Q: What does r2SCAN meta-GGA give for wurtzite MgSe?
A: The elastic constant C33 is 77.85 GPa, the elastic constant C44 is 16.19 GPa, the melting point is 1681 K, the Poisson's ratio (Hill average) is 0.344, the longitudinal speed of sound in a polycrystal is 4.751 km/s and the transverse speed of sound in a polycrystal is 2.318 km/s.
When MgSe (rock salt, Fm-3m) is measured, the melting point is 1560 K.

Q: What does DFT-LDA give for rhombohedral PbGe$_{3}$ (R3m, #160)?
A: The elastic constant C33 is 116.4 GPa, the elastic constant C44 is 32.45 GPa, the Poisson's ratio (Hill average) is 0.241, the longitudinal speed of sound in a polycrystal is 3.865 km/s, the transverse speed of sound in a polycrystal is 2.257 km/s and the elastic Debye temperature is 253.2 K.

Task: estimate the DFT (PBEsol) result for tetragonal Sc$_{2}$GaN$_{3}$ (I4/mmm, #139).
Answer: elastic constant C33 366.4 GPa, elastic constant C44 155.3 GPa, Poisson's ratio (Hill average) 0.220, longitudinal speed of sound in a polycrystal 8.792 km/s, transverse speed of sound in a polycrystal 5.267 km/s and elastic Debye temperature 787.1 K

Task: estimate the DFT (PBE) result for trigonal In$_{2}$AlP$_{3}$ (P3m1, #156) (at the lattice parameters of In$_{2}$AlAs$_{3}$).
Answer: elastic constant C33 91.54 GPa, elastic constant C44 28.98 GPa, Poisson's ratio (Hill average) 0.166, longitudinal speed of sound in a polycrystal 4.766 km/s, transverse speed of sound in a polycrystal 3.017 km/s and elastic Debye temperature 327.5 K

Task: estimate the PBE+D3(BJ) result for trigonal ordered GaTe$_{0.5}$Se$_{0.5}$ (P-3m1, #164).
Answer: elastic constant C33 34.90 GPa, elastic constant C44 9.83 GPa and Poisson's ratio (Hill average) 0.243

Task: estimate the r2SCAN meta-GGA result for trigonal ordered Ga$_{0.5}$Al$_{0.5}$Sb (P3m1, #156).
Answer: elastic constant C33 120.4 GPa, elastic constant C44 26.64 GPa, Poisson's ratio (Hill average) 0.247, Vickers hardness (empirical estimate) 4.993 GPa, longitudinal speed of sound in a polycrystal 4.509 km/s and transverse speed of sound in a polycrystal 2.613 km/s
In the lab, Ga0.5Al0.5Sb (alloy, F-43m) shows a Knoop hardness of 335 kgf/mm² (polycrystal).

Task: estimate the r2SCAN meta-GGA result for YAl2N3 (P-3m1).
Answer: elastic constant C33 527.1 GPa, elastic constant C44 132.9 GPa, Poisson's ratio (Hill average) 0.256, longitudinal speed of sound in a polycrystal 8.852 km/s, transverse speed of sound in a polycrystal 5.072 km/s and elastic Debye temperature 770.1 K

Q: What does DFT (PBEsol) give for hexagonal GaP?
A: The elastic constant C33 is 188.8 GPa and the elastic constant C44 is 42.88 GPa.

Q: What does DFT (PBEsol) give for wurtzite SiGe (P63mc)?
A: The elastic constant C33 is 191.4 GPa, the elastic constant C44 is 44.92 GPa, the Poisson's ratio (Hill average) is 0.215, the Vickers hardness (empirical estimate) is 8.613 GPa, the longitudinal speed of sound in a polycrystal is 6.312 km/s and the transverse speed of sound in a polycrystal is 3.801 km/s.

Q: What does DFT (PBEsol) give for trigonal CaCd$_{2}$P$_{2}$ (P-3m1, #164)?
A: The elastic constant C33 is 99.01 GPa, the elastic constant C44 is 34.07 GPa, the Poisson's ratio (Hill average) is 0.253, the longitudinal speed of sound in a polycrystal is 4.785 km/s, the transverse speed of sound in a polycrystal is 2.753 km/s and the elastic Debye temperature is 326.6 K.

Task: estimate the DFT (PBE) result for β-Si$_{3}$N$_{4}$.
Answer: elastic constant C33 520.4 GPa, elastic constant C44 99.67 GPa, Poisson's ratio (Hill average) 0.281, Vickers hardness (empirical estimate) 18.09 GPa, longitudinal speed of sound in a polycrystal 11.21 km/s and transverse speed of sound in a polycrystal 6.187 km/s
In experiments on Si3N4 (P63/m), the C33 is 600 GPa (β, whiskers), the C44 is 124 GPa (β), the Poisson's ratio is 0.27 (ceramic, hot-pressed, 99-100% dense), the Vickers hardness is 1800 kgf/mm² (ceramic, hot-pressed sintered body) and the longitudinal speed of sound is 10600 m/s (β, ceramic, sintered, acicular grains in fine-grained matrix). In experiments on Si3N4 (phase not stated), the transverse speed of sound is 6000 m/s (ceramic).

Q: What does DFT (PBEsol) give for tetragonal AgGaS$_{2}$ (I-42d, #122) (at the lattice parameters of AgGaSe$_{2}$)?
A: The elastic constant C33 is 52.91 GPa, the elastic constant C44 is 31.14 GPa, the Poisson's ratio (Hill average) is 0.206, the longitudinal speed of sound in a polycrystal is 3.891 km/s, the transverse speed of sound in a polycrystal is 2.368 km/s and the elastic Debye temperature is 268.8 K.
Experiment gives unstrained AgGaS2 (I-42d) a Poisson's ratio of 0.37 and a Debye temperature of 255 K (T -> 0 K). Experiment gives unstrained AgGaS2 (tetragonal, I-42d) a C33 of 75.8 GPa (single crystal, 298 K) and a C44 of 24.1 GPa (single crystal, 298 K).